{"formula": "indium gallium oxide (amorphous, 1 In per 2 Ga)", "case": "O atom (bonded to 1 In and 3 Ga; 3.54 Å from the defect) at interstitial H (charge +1; as a hydroxyl; nearest metals Ga at 2.5 Å, In at 2.9 Å, In at 2.9 Å, Ga at 3.0 Å and Ga at 3.2 Å)", "xc": "r2SCAN meta-GGA", "remark": "not checked against measurements; a learned potential made the glass; the structure isn't a minimum in HSE06; without the cell's charged background, about 0.2 eV higher per unit of positive charge; with the core hole its sign may differ", "initial-state chemical shift of the O 1s binding energy from its mean in the defect-free film [eV]": 0.79, "initial-state ΔBE(O 1s) vs. the same atom without the defect [eV]": 0.08}
{"formula": "SiH3Cl* → SiH2Cl* + H* elementary reaction on Si-terminated IrSi ((011) facet, axes b < a < c) with an Ir precoverage of 19.1 per nm²", "case": "1.57 nm² surface supercell", "xc": "rev-vdW-DF2", "remark": "the saddle is mainly another motion than the bond's breaking", "length of the breaking Si-H bond in the transition state [Å]": 1.52, "transition-state imaginary-mode wavenumber with immobile slab atoms, sign dropped [cm^-1]": 53, "transition-state net Bader charge of the adsorbate [e]": 0.11, "ZPE difference between transition state and initial state [eV]": -0.03}
{"formula": "InGaZnO4 (R3m) with Nb on 4% of the Ga sites (4.9×10²⁰ cm⁻³)", "case": "crystal with Ga and Zn in separate layers, periodic array of neutral dopants, at the undoped r2SCAN lattice, site symmetry m, no spin-orbit coupling", "xc": "LAK on r2SCAN geometries", "remark": "the same calculation in HSE06 missed its lab check", "shift of the absorption onset to higher energy on filling the rigid bands of the undoped host with as many electrons [eV]": 1.119, "rigid-band electron optical effective mass of the undoped host at equal carrier density [mₑ]": 0.417, "bare plasma frequency ωp of the pristine host under rigid-band n-type doping to the same carrier density [eV]": 1.80}
{"formula": "In-Ga-Zn oxide (amorphous, 2:1:1 metal atomic ratio)", "case": "Zn atom (neighbours O at 1.86, 1.94, 2.05 and 2.12 Å; nearest metal Zn at 2.71 Å; 2.72 Å from the defect) at an O vacancy (charge +2; the missing O was bonded to 2 In, 1 Ga and 1 Zn; nearest metals In at 2.1 Å, Ga at 2.4 Å, In at 2.7 Å, Zn at 2.7 Å and In at 3.5 Å)", "xc": "LAK ΔSCF on r2SCAN geometries", "remark": "not checked against measurements; a learned potential made the glass; without the cell's charged background, about 0.2 eV higher per unit of positive charge", "Zn 2p core-level shift (CLS) from the mean Zn binding energy in the pristine film [eV]": -0.12}
{"formula": "CH₃CH(CH₂)CH₃ ligand loss, Al(CH₃CH(CH₂)CH₃)2(C5H4Et)(ads) → Al(CH₃CH(CH₂)CH₃)(C5H4Et)(ads) + CH₃CH(CH₂)CH₃(ads), on the Al-terminated RuAl(100) surface", "xc": "rev-vdW-DF2", "remark": "this method missed its lab check; an adsorbate's ring lies on the surface, and has nearly left its metal", "Ea from the adsorbed reactant [eV]": 0.44}
{"formula": "In-Ga-Zn oxide (amorphous, 1:3:2 metal atomic ratio)", "case": "Ga atom (with a share of the trapped electrons; neighbours O at 1.88, 1.95 and 1.98 Å; nearest metal Ga at 2.52 Å; 1.64 Å from the defect) at an O vacancy holding one H (charge -1; as H on metal; the missing O was bonded to 2 Ga and 1 Zn; nearest metals Ga at 1.5 Å, Ga at 1.6 Å, Zn at 2.0 Å, Ga at 3.5 Å and Zn at 3.5 Å)", "xc": "LAK on r2SCAN geometries", "remark": "such values missed their lab check; a learned potential made the glass; metals trap two of the electrons, and in HSE06 such forms are almost never as stable as charge +1", "nuclear quadrupole coupling constant C_Q of ⁷¹Ga [MHz]": -28.7, "electric field gradient asymmetry parameter": 0.61}
{"formula": "AlN(0001) with 3/4 ML of F (1 ML = one per top-layer Al atom)", "case": "surface Al atom (bonded to 3 N, and to Cl of the adsorbate; 1.8 Å below the adsorbate-free surface's top heavy atom; one of 2 alike) beside intact adsorbed SiH2Cl2, coverage 1.00 × 10¹⁴ cm⁻²", "xc": "r2SCAN on r2SCAN+rVV10 geometries", "remark": "the slab has an unscreened polarization field; at best metastable, as a reacted form is lower; a bond of the surface opens", "Al Bader charge (ground state) [e]": 2.39, "Bader atomic charge q(Al) in the core-hole final state, hole charge counted [e]": 2.62}
{"formula": "solution-phase oxidation by HO2⁻ of the Ge–Si linkage in Ge(SiH3)(OH)2–SiH3 (a cluster mimicking SiGe, with water as solvent)", "case": "microsolvated by 2 additional H2O, c(etchant) = 1 mol/L, oxidation in multiple steps", "xc": "LC-ωPBE-D3(BJ)/SMD//B3LYP-D4", "remark": "this method missed its lab check; ωB97M-V's barriers for Ge and SiGe are far above those from measured etch rates", "Gibbs energy of activation at 25 °C taken as the largest increase from the reactants or any preceding minimum on or off the reaction path [kJ mol⁻¹]": 62.9}
{"formula": "monoclinic HfO2", "sg": "P21/c", "case": "C on O's site next to Si on Hf's site, on the O site with 4 Hf neighbours at a mean 2.20 Å, net spin 0 μB at charge 0 and 1 μB at charge -1", "xc": "HISS", "remark": "it has rearranged away from the named sites; one charge is never the lowest (negative U)", "mass-weighted structural difference ΔQ = (Σ mi ΔR_i²)^½ between charge states 0 and -1 [amu^½ Å]": 4.52, "maximum atomic displacement between charge states 0 and -1 [Å]": 0.69}
{"formula": "interstitial hydrogen in amorphous indium silicon oxide (In:Si = 14:1)", "case": "N = 152 atoms, sample 3", "xc": "r2SCAN meta-GGA", "remark": "a learned potential made the glass; not checked against measurements; the RPA puts such levels lower in energy; the trap may ionise in a larger cell", "energy separation EC − ET for the +1/-1 transition between the lowest-energy sites of the two charge states [eV]": -1.01}
{"formula": "CH adsorbed on the Cl-precovered (4.8 nm⁻²), Si-terminated (112) surface of tetragonal WSi2", "case": "1.24 nm² surface supercell", "xc": "optB88-vdW//rev-vdW-DF2", "remark": "the same calculation in rev-vdW-DF2 missed its lab check on clean surfaces", "formation energy (reference species: CH4(g), H2(g)) [eV]": 0.77}
{"formula": "wurtzite GaN", "sg": "P63mc", "case": "Rh on Ga's site, charge +1, spin 1/2, about C1 symmetry, nucleus: N with 3 Ga at 1.94 to 1.99 Å and 1 Rh at 1.98 Å, 1.98 Å from the atom with the most spin", "xc": "r2SCAN on HSE06 geometries", "CQ(¹⁴N) [MHz]": 1.42, "net spin within the atom's Voronoi cell [electrons]": 0.126}
{"formula": "reaction Mo(PhEt)2* → Mo(cyclo[C(CHCH3)CHCHCHCHCH])(PhEt)* + H* on Mo(110) precovered with 9.1 CO per nm²", "case": "1.75 nm² cell, PhEt: ethylbenzene", "xc": "harmonic transition-state theory on rev-vdW-DF2", "remark": "this method missed its lab check on clean surfaces' barriers; includes a transfer of charge that depends on the cell, and is probably overstated; may be too fast, as any rise to the separated fragments isn't counted", "log10 kf(200 °C) in s⁻¹": 7.1, "log10 kf(300 °C) in s⁻¹": 7.8, "log10 kf(400 °C) in s⁻¹": 8.4}
{"formula": "3-atom Cu cluster adsorbed on Cl-passivated Si(100)-2×1, one Cl bonded to every dimer atom", "case": "most stable cluster geometry obtained, surface reaction not included", "xc": "r2SCAN+rVV10", "remark": "this method missed its lab check; an atom lies within the surface; includes the cost of raising sunken adatoms to the surface; rests on an intact structure that is metastable against reacting with the surface; the flat form isn't level", "per-atom dissociation energy of the supported cluster into isolated adatoms [eV]": 0.42, "E_(N−1) + E1 − EN (adsorbed clusters and isolated adatom) [eV]": 0.73}
{"formula": "ScF3(100) at its fivefold site", "case": "ligand transfer F* + In(CH3)3 → CH3* + InF(CH3)2, which hands CH3 to a top Sc atom (originally bonded to 5 F), surface unit cell of 1.62 nm²", "xc": "HSE06-D3(BJ)//r2SCAN+rVV10", "remark": "r2SCAN+rVV10 missed its lab check on barriers; no saddle was found; the product has a lower form", "activation energy from the adsorbed state [eV]": 3.43}
{"formula": "reaction Ru(C2H5)Cp(CO)2* → Ru(C2H5)Cp(CO)* + CO* on Ru(10-15) precovered with 1.8 (Cp) per nm²", "case": "1.69 nm² surface supercell", "xc": "r2SCAN+rVV10//rev-vdW-DF2", "remark": "the same calculation in rev-vdW-DF2 missed its lab check on clean surfaces' barriers", "Ea from the adsorbed reactant [eV]": 0.00, "transition-state energy referenced to the vapour-phase reactant [eV]": -3.55}
{"formula": "Ir(111), with a quarter layer of O in fcc hollows (2×2)", "case": "O atom (in CO; bonded to C; one of 2 alike) of reacted Cr(CO)6 (split into C4CrO4 (on Ir), CO2 (with O from the slab, with no bond to the surface) and CO (on Ir)), coverage 0.98 per nm²", "xc": "RPBE ΔSCF on r2SCAN+rVV10 geometries", "remark": "not checked against measurements; other products may be lower", "BE(O 1s) + Φ(adsorbate-free surface) − BE(O 1s, O bonded to C in Cr(CO)6 gas) [eV]": -2.36}
{"formula": "cubic CaF2", "case": "Au in an interstitial position (Au_i)", "xc": "DD-RSH-CAM", "remark": "a lower state may be missing; the guest may have taken a host atom's site; spin-orbit coupling matters here, and is left out; less sure for a partly filled d or f shell; the host's gap may be too wide; this method missed its lab check", "(2+/+) defect level above the top of the valence band [eV]": 5.13, "(2+/+) defect level below the bottom of the conduction band [eV]": 8.21, "(+/−) defect level above the top of the valence band [eV]": 8.87, "(+/−) defect level below the bottom of the conduction band [eV]": 4.47}
{"formula": "SiH3N(CH3)2(ad) → SiH2N(CH3)2(ad) + H(ad) on Ni/Si-terminated NiSi(111) precovered with PF3 at 2.6 × 10¹⁴ cm⁻²", "case": "1.16 nm² surface supercell", "xc": "RPBE//rev-vdW-DF2", "remark": "the layer rearranges into a higher form than its reference, and a lower one may exist; an adsorbed state may be short-lived; the saddle has no imaginary mode on a rigid slab; the reactant is unbound in this method, so this means little", "Ea from the adsorbed reactant [eV]": 0.60}
{"formula": "interstitially incorporated H close to where an amorphous Al2O3 film meets bixbyite-phase In2O3(001)", "case": "within amorphous Al2O3, 1.2 Å off interface 1, attached to 1 O in charge state q = +1, to 2 In in charge state q = -1", "xc": "HISS", "remark": "one site in one model; one charge is only metastable; the same calculation in HSE06 missed its lab check", "+1/0 transition level above the VBM of bixbyite In2O3 [eV]": 6.50}
{"formula": "Sc(acac)3 adsorbed on Al/Sc-terminated Al3Sc(111) precovered with 4.9 CH3 per nm²", "case": "2.03 nm² cell, acac: acetylacetonate", "xc": "RPBE//rev-vdW-DF2", "remark": "the same calculation in rev-vdW-DF2 missed its lab check on clean surfaces", "adsorption energy E_ads (negative = bound) [eV]": 2.80}
{"formula": "OH/H-terminated GaAs(110) (one OH on each surface Ga, one H on each surface As)", "case": "band of the antisymmetric Si-C stretch of CH3 bonded to Si (mixed with the rock of CH3 bonded to Si; 2 modes per cell) at the reacting site after the step O-H* + SiMe3(NMe2) → O-SiMe3* + HNMe2, 1.4 nm² supercell", "xc": "r2SCAN+rVV10", "remark": "not checked against measurements; the product may have lower forms", "IR intensity per cell with the field normal to the surface [km/mol]": 0.1}
{"formula": "Ge(100)-(2×1), with one SH and one H on each dimer, and every SH on the same side of the row", "case": "etch step (*Ge)2(*GeH)Ge(SH) + H2O(g) → (*Ge)2(*GeH)Ge(OH) + H2S(g) (H2O replacing SH), at a site where one Ge atom starts bonded to S at 2.26, Ge at 2.45, Ge at 2.46, Ge at 2.50 Å, 1.28 nm² cell", "xc": "rev-vdW-DF2//r2SCAN+rVV10", "remark": "not checked against measurements", "pre-reaction adsorption energy, negative for a bound state [eV]": -0.39, "energy change of reaction, separated reactants to products after desorption [eV]": 0.50, "minimum ΔE_rxn over the sites sampled (separated reactants → separated products) [eV]": 0.42, "energy of reaction from the isolated reactants to the adsorbed products, without desorption [eV]": 0.21, "energy of the desorbed gaseous product relative to its adsorbed state [eV]": 0.28}
{"formula": "first transition state in the aqueous cleavage of the Ge-O bond of Ge(OH)3-OSiH3 (a cluster model of SiGe's oxide) by F⁻", "case": "no further explicit waters, etchant at 1 mol/L, associative path; at this point: Ge-F forms", "xc": "ωB97M-V/SMD//B3LYP-D4", "bond order (Wiberg) of the Ge–O linkage to the departing fragment": 0.72, "intrinsic atomic orbital (IAO) charge on the Ge center [e]": 1.77, "IAO atomic charge on the departing O atom [e]": -0.98, "Wiberg index of the developing Ge···F bond": 0.07}